{"formula": "a 6-atom Ni cluster on monolayer MoSe2", "case": "unreacted with the surface", "xc": "HSE06+D3(BJ)//r2SCAN+rVV10", "remark": "the same calculation in r2SCAN+rVV10 missed its lab check; the program warned about an electronic state; the flat form isn't level", "energy of the heaped or upright form less the flat-lying form [eV]": -1.12}
{"formula": "Hf(NEt2)4 adsorbed on Mo(110), with half a layer of O in threefold hollows (2×1)", "case": "coverage 0.55 per nm², reacted: split into HfC12H30N3 (on O) and C4H10N (on Mo), 1 Hf-N bond opened", "xc": "vdW-DF2", "remark": "not checked against measurements; the product may have another structure in this method; other products may be lower", "E_ads for reactive adsorption from the gas phase (negative if exothermic) [eV]": -1.84}
{"formula": "amorphous Si3N4 with 4.3 NH2 and 4.3 NH per nm²", "case": "reaction RuCpEt(CO)2 → Ru(C5H5)Et(CO)* + CO (RuCpEt(CO)2 = dicarbonyl(cyclopentadienyl)(ethyl)ruthenium) at a full inhibitor layer of acetylacetone (enol) (bound by Hacac + NH2* → C5H7O2* + NH3; 3.4 per nm²), less one molecule per cell,, 1.16 nm² cell", "xc": "rev-vdW-DF2//r2SCAN+rVV10", "remark": "not checked against measurements; its edge-sharing tetrahedra may be unusually reactive; one patch of a glass that a learned potential made; the slab has a lower form", "ΔE_rxn (separated reactants → adsorbed products) [eV]": 2.30, "energy of the separated products relative to the separated reactants [eV]": 2.35}
{"formula": "3-atom Ir cluster on bare hexagonal La2O3(0001)", "case": "lowest form found, including any reaction with the surface", "xc": "r2SCAN+rVV10", "remark": "may include a change of the surface itself; it reacts with the surface, and a lower structure may well be missing", "minimum Ir–Ir distance within the cluster [angstrom]": 2.40, "minimum distance to surface O atoms [angstrom]": 1.91, "sum of the Bader charges of the cluster atoms [e]": -0.38, "m_s of the cluster (Hirshfeld, net) [μB]": 0.8, "metal–support adhesion energy of the whole cluster, with the free cluster held in its adsorbed shape (positive if bound) [eV]": 6.05}
{"formula": "a free-standing (110) film of 8 cation layers cut from monoclinic (P21/c) ZrO2", "case": "with 1 × (3 O replaced by 2 N) on each face per 39 Å² cell", "xc": "HSE06 on r2SCAN+rVV10 geometries", "remark": "not checked against measurements; the k-mesh can miss a band edge", "electron affinity E_vac − E_C (bulk E_C, avg. of both faces) [eV]": 1.27}
{"formula": "Ni substituting for Al at the Σ3 (112)[1-10] symmetric tilt grain boundary in CsCl-type RuAl", "case": "substituting on the most open Al site, one solute atom per 0.87 nm²", "xc": "r²SCAN", "remark": "not checked against measurements; the host has moments that may be an artifact; the solute has traded sites with a host atom; the solute relaxes over 1 Å off that site", "solute segregation energy, referenced to a substitutional site in bulk RuAl (negative values favour segregation) [eV]": -0.99}
{"formula": "Cl-terminated m-HfO₂(1̄11) (9.2 Cl nm⁻²)", "case": "reaction Hf(HCOO)2* + 2 Cl* → Hf vacancy + HfCl2(HCOO)2(g) at a top Hf atom (originally bonded to 4 O and 3 Cl), 1.31 nm² cell", "xc": "HSE06-D3(BJ)//r2SCAN+rVV10", "remark": "not checked against measurements; includes the strain of a crowded layer; may include a rearrangement of the surface", "E_des of the etch product [eV]": 3.31}
{"formula": "clean MgO(100)", "case": "surface O atom (bonded to C of the adsorbate; 3.5 Å above the adsorbate-free surface's top heavy atom) beside reacted CF2 (split into CO (with O from the slab, on Mg) and 2 × F (on Mg)), coverage 0.71 per nm²", "xc": "r2SCAN ΔSCF on r2SCAN+rVV10 geometries", "remark": "its lab check passed, but had no case like this; other products may be lower; less sure, as electrons probably drifted into a level that the hole pulls down", "O 1s XPS peak position on a binding-energy scale zeroed at the adsorbate-free surface's vacuum level and calibrated with one measured line [eV]": 538.97, "O 1s binding energy shift relative to the substrate peak [eV]": 5.10, "final-state term of ΔE_B(O 1s) relative to the substrate peak [eV]": 0.96}
{"formula": "N in place of one Si atom in the top plane of the Ni/Si-terminated NiSi(010) surface", "case": "axes b < a < c, N relaxes off the site", "xc": "r2SCAN+rVV10 on rescaled rev-vdW-DF2 geometries", "remark": "the same calculation in rev-vdW-DF2 missed its lab check on pure metals; a host atom moved far off its site; metastable, as a structure with a displaced host atom lies lower", "E_form(N_Si) with respect to NH₃(g) − 3/2 H₂(g) and solid Si [eV]": 2.10, "impurity segregation energy, E(this site) − E(same site type 5.0 Å deep) [eV]": -1.83}
{"formula": "amorphous In-Ga-Zn-O (In:Ga:Zn = 2:1:1)", "case": "Ga atom (bonded to 5 O; 2.73 Å from the defect) at interstitial H (charge +1; as a hydroxyl; nearest metals Zn at 2.5 Å, Ga at 2.5 Å, In at 2.6 Å, Ga at 2.7 Å and In at 2.8 Å)", "xc": "r²SCAN", "remark": "such values missed their lab check; a learned potential made the glass", "⁷¹Ga QCC (C_Q) [MHz]": 18.2, "EFG asymmetry parameter η": 0.53}
{"formula": "gaseous WCl4(SMe)", "case": "name: tetrachloro(methanethiolato)tungsten", "xc": "ωB97M-V//ωB97X-D3(BJ)", "remark": "not checked against measurements", "first adiabatic ionization energy [eV]": 8.43}
{"formula": "c-In₂O₃", "case": "point defect Si_In, on the 8a site with 6 O neighbours at a mean 2.18 Å", "xc": "HSE06", "remark": "a further charge may be stable; this method missed its lab check", "most positive stable charge [e]": 1, "lowest charge state that is stable [e]": 0.00}